Simulation summary

ordered W0.5Mo0.5Al5 in P312, uniaxial strain ∥ [1-100]: +0.5%
functional: EAM (force field)
energy relative to the unstrained structure: 0.085 meV atom⁻¹
σ (uniaxial, tension positive): 0.316 GPa

InNbO2Te2 in P2_1, +2% uniaxial deformation along [001], cell otherwise fixed
functional: PET-OMat-S (machine-learned potential)
energy relative to the unstrained structure: 1.200 meV atom⁻¹
σ (uniaxial, tension positive): 0.828 GPa

rock-salt AgCl in Fm-3m, (001) biaxial strain, ε = +2%
functional: PBE+D3(BJ)
energy relative to the unstrained structure: 3.108 meV atom⁻¹
⟨σ∥⟩ (tension positive): 1.104 GPa

ZrSiC2 in P6_3mc, (0001) biaxial strain, ε = +3%
functional: PET-OMat-S+D3(BJ) (machine-learned potential)
energy relative to the unstrained structure: 21.34 meV atom⁻¹
⟨σ∥⟩ (tension positive): 7.996 GPa

Au5Ag6In3 in P3m1, -1.5% biaxial strain in the (0001) plane
functional: PET-OMat-S (machine-learned potential)
energy relative to the unstrained structure: 2.235 meV atom⁻¹
⟨σ∥⟩ (tension positive): -1.387 GPa

ordered ScGa0.5Al0.5O3 in P-6m2, uniaxial strain ∥ [11-20]: -1.2%
functional: MACE-MPA-0 (machine-learned potential)
energy relative to the unstrained structure: 1.042 meV atom⁻¹
σ (uniaxial, tension positive): -2.558 GPa

ordered GaP0.25As0.75 in R3m, (0001) biaxial strain, ε∥ = +1%, ε⊥ = 0
functional: GFN1-xTB (tight binding)
energy relative to the unstrained structure: 2.081 meV atom⁻¹
⟨σ∥⟩ (tension positive): 1.375 GPa

demicheleite-(Br) (BiSBr) in Pnma, +3% biaxial strain in the (100) plane, other dimensions held
functional: PBE+D3
energy relative to the unstrained structure: 10.20 meV atom⁻¹
⟨σ∥⟩ (tension positive): 1.734 GPa

W4Mo3N7 in P-6m2, (11-20) biaxial strain, ε = +2.4%
functional: CHGNet 0.3.0 (machine-learned potential)
energy relative to the unstrained structure: 13.66 meV atom⁻¹
⟨σ∥⟩ (tension positive): 8.015 GPa

YZr2Ni3Al3 in Imm2, (001) biaxial strain, ε = +1.2%
functional: MACE-MPA-0 (machine-learned potential)
energy relative to the unstrained structure: 2.669 meV atom⁻¹
⟨σ∥⟩ (tension positive): 2.083 GPa

ordered Al0.5In0.5P0.5As0.5 in R3m, (11-20) biaxial strain, ε∥ = +1.6%, ε⊥ = 0
functional: PET-OMat-S (machine-learned potential)
energy relative to the unstrained structure: 5.938 meV atom⁻¹
⟨σ∥⟩ (tension positive): 2.285 GPa

ordered ZrBr2.5Cl1.5 in P1, (010) biaxial strain, ε = -2.4%
functional: PET-OMat-S+D3(BJ) (machine-learned potential)
energy relative to the unstrained structure: 4.016 meV atom⁻¹
⟨σ∥⟩ (tension positive): -0.931 GPa

SnSi5 in Imm2, (001) biaxial strain, ε = -3%
functional: PBEsol
energy relative to the unstrained structure: 18.73 meV atom⁻¹
⟨σ∥⟩ (tension positive): -4.544 GPa

AlCu in P2_1/m, (010) biaxial strain, ε = -1%
functional: PET-MAD-S 1.6 (machine-learned potential)
energy relative to the unstrained structure: 1.390 meV atom⁻¹
⟨σ∥⟩ (tension positive): -1.690 GPa

ordered Hf0.5Zr0.25Ti0.25O2 in I-42m, +2% uniaxial deformation along [110], cell otherwise fixed
functional: PET-OMAD-S (machine-learned potential)
energy relative to the unstrained structure: 3.458 meV atom⁻¹
σ (uniaxial, tension positive): 5.153 GPa

Ti3Co3Ge2Si in P-6, (0001) biaxial strain, ε = -1%
functional: PET-MAD-S 1.6 (machine-learned potential)
energy relative to the unstrained structure: 2.157 meV atom⁻¹
⟨σ∥⟩ (tension positive): -2.632 GPa

Si7C in C2/m, (001) biaxial strain, ε∥ = +2.25%, ε⊥ = 0
functional: MACE-MPA-0 (machine-learned potential)
energy relative to the unstrained structure: 9.636 meV atom⁻¹
⟨σ∥⟩ (tension positive): 3.710 GPa

GaAlNP in Pmm2, +1% uniaxial deformation along [100], cell otherwise fixed
functional: LDA
remark: doubtful: it includes the strain energy of another functional's geometry
energy relative to the unstrained structure: 6.828 meV atom⁻¹

HfPtSe4 in P2/m, +3% biaxial strain in the (100) plane
functional: PBE+D3(BJ)
energy relative to the unstrained structure: 13.38 meV atom⁻¹
⟨σ∥⟩ (tension positive): 3.198 GPa

ordered In0.25Ga0.625Al0.125N in Cm, (100) biaxial strain, ε = +1.5%
functional: GFN1-xTB (tight binding)
energy relative to the unstrained structure: 3.516 meV atom⁻¹
⟨σ∥⟩ (tension positive): 2.652 GPa

HfGeO4 in Cmmm, +3.6% shear strain between [001] and [100]
functional: PBEsol
energy relative to the unstrained structure: 7.306 meV atom⁻¹
shearing stress: 5.845 GPa

Hf2ZrNb2N5 in R-3m, (0001) biaxial strain, ε = +2%
functional: PBE
remark: doubtful
energy relative to the unstrained structure: 10.77 meV atom⁻¹

Ba4SrZr5O15 in Cmmm, +1.5% biaxial strain in the (001) plane
functional: PET-MAD-S 1.6 (machine-learned potential)
energy relative to the unstrained structure: 6.880 meV atom⁻¹
⟨σ∥⟩ (tension positive): 4.857 GPa

ordered In0.75Ga0.25Te0.5Se0.5 in P3m1, (0001) biaxial strain, ε∥ = -3.6%, ε⊥ = 0
functional: r²SCAN+rVV10
energy relative to the unstrained structure: 23.52 meV atom⁻¹
⟨σ∥⟩ (tension positive): -3.638 GPa

SnSi7 in P3m1, +2% biaxial strain in the (0001) plane
functional: GFN1-xTB (tight binding)
energy relative to the unstrained structure: 8.182 meV atom⁻¹
⟨σ∥⟩ (tension positive): 2.849 GPa

3C-SiC in F-43m, (001) biaxial strain, ε = -3%
functional: MACE-MPA-0+D3(BJ) (machine-learned potential)
energy relative to the unstrained structure: 22.46 meV atom⁻¹
⟨σ∥⟩ (tension positive): -11.97 GPa

ZrPtS2Se2, sheet, +0.8% biaxial strain in its plane
functional: SevenNet-0 (machine-learned potential)
energy relative to the unstrained structure: 0.717 meV atom⁻¹
mean normal membrane stress (tension positive): 0.367 N/m

GeSi11 in Cm, (001) biaxial strain, ε = +3.6%
functional: PET-MAD-S 1.6 (machine-learned potential)
energy relative to the unstrained structure: 26.19 meV atom⁻¹
⟨σ∥⟩ (tension positive): 5.538 GPa

ordered Hg0.5Zn0.5S0.375Te0.625 in P3m1, uniaxial strain ∥ [1-100]: +1.2%
functional: Stillinger-Weber (force field)
energy relative to the unstrained structure: 0.606 meV atom⁻¹
σ (uniaxial, tension positive): 0.597 GPa

Ag in Fm-3m, +3.6% uniaxial strain along [110], other dimensions held
functional: EAM (force field)
energy relative to the unstrained structure: 9.747 meV atom⁻¹
σ (uniaxial, tension positive): 4.817 GPa

LiAlSn2O6 in R3, (0001) biaxial strain, ε = -1.2%
functional: rigid-ion Morse (force field)
energy relative to the unstrained structure: 3.618 meV atom⁻¹
⟨σ∥⟩ (tension positive): -4.623 GPa

Al2NP in P-4m2, (110) biaxial strain, ε = +1.6%
functional: PBEsol
energy relative to the unstrained structure: 4.310 meV atom⁻¹
⟨σ∥⟩ (tension positive): 2.904 GPa